{"formula": "wurtzite gallium nitride", "case": "Zn-vacancy pair (Zn_Ga–V_N), charge +1, spin 1/2, about Cs symmetry, nucleus: Ga with 4 N at 1.93 to 2.00 Å, 5.28 Å from the atom with the most spin, mean of 2 alike", "xc": "HSE", "remark": "this charge is never the stable one; rough, as it's sensitive to the k-mesh; the isotropic part lacks core polarization", "isotropic ⁶⁹Ga hyperfine coupling a [MHz]": 19.0, "axial ⁶⁹Ga hyperfine coupling b (A∥ = a + 2b) [MHz]": 1.65}
{"formula": "beta-Ga2O3", "sg": "C2/m", "case": "Ge on Ga's site next to N on O's site, charge +1, spin 1/2, on the Ga site with 4 O at a mean 1.84 Å and the O site with 3 Ga at a mean 1.87 Å, about C1 symmetry, nucleus: Ga with 3 O at 1.83 to 1.86 Å and 1 N at 1.91 Å, 1.91 Å from the atom with the most spin", "xc": "PBEsol on HSE06 geometries", "remark": "the isotropic part lacks core polarization", "isotropic ⁶⁹Ga hyperfine coupling a [MHz]": -91.1, "axial ⁶⁹Ga hyperfine coupling b (A∥ = a + 2b) [MHz]": 2.06}